Simulation summary

When substitutional chromium on the indium site in rhombohedral GaInZnO₄ (R3m, no. 160) (ordered host lattice, charge-neutral defect with 3 unpaired electron spins, N_defect = 1 x 10^20 cm^-3) is calculated with HSE06 (partly with r2SCAN force constants) + T-matrix and Boltzmann transport (remark: the same calculation in r2SCAN missed its lab check; leaves out scattering by the defect's spin or reorientation; the real, disordered material conducts heat much less well), the mode-averaged phonon scattering rate at 0.5 THz due solely to defect-induced mass disorder is 0.0042 ns⁻¹, the mode-averaged phonon scattering rate at 1 THz due solely to defect-induced mass disorder is 0.064 ns⁻¹, the mode-averaged phonon scattering rate at 1.5 THz due solely to defect-induced mass disorder is 0.33 ns⁻¹, the mode-averaged phonon scattering rate at 2 THz due solely to defect-induced mass disorder is 0.86 ns⁻¹, the mode-averaged phonon scattering rate at 3 THz due solely to defect-induced mass disorder is 11 ns⁻¹ and the mode-averaged phonon scattering rate at 4 THz due solely to defect-induced mass disorder is 15 ns⁻¹.
We ran r2SCAN + T-matrix and Boltzmann transport on Sc on C's site in 4H-SiC (P63mc) (4H polytype, hexagonal (h) C site, charge +1, Sc relaxed off the site, like an interstitial beside a vacancy, no free-carrier scattering, 1e20 defects/cm³) (remark: this method missed its lab check on dopants that give free carriers) and found that its mode-averaged phonon scattering rate at 2 THz due solely to defect-induced mass disorder is 0.10 ns⁻¹, its mode-averaged phonon scattering rate at 3 THz due solely to defect-induced mass disorder is 0.59 ns⁻¹, its mode-averaged phonon scattering rate at 4 THz due solely to defect-induced mass disorder is 2.3 ns⁻¹, its mode-averaged phonon scattering rate at 6 THz due solely to defect-induced mass disorder is 22 ns⁻¹, its mode-averaged phonon scattering rate at 8 THz due solely to defect-induced mass disorder is 95 ns⁻¹ and its mode-averaged phonon scattering rate at 12 THz due solely to defect-induced mass disorder is 36 ns⁻¹.